DFT results

| Formula | Symmetry | System | Method | avg. screening shift (Sb 3d5/2) [eV] |
|---|---|---|---|---|
| monoclinic NaAcSb$_2$ | P2$_1$/m | element: Sb | r²SCAN | 0.24 |